Calculated properties

Mo1 S1 Se1 [P3m1], -0.5% equibiaxial strain in (0001) by PET-OMat-S+D3(BJ) (machine-learned potential) -> mean atomic volume 18 A^3/atom
Ga1 In1 S3 [R32] by MACE-MPA-0 (machine-learned potential) -> mean atomic volume 21 A^3/atom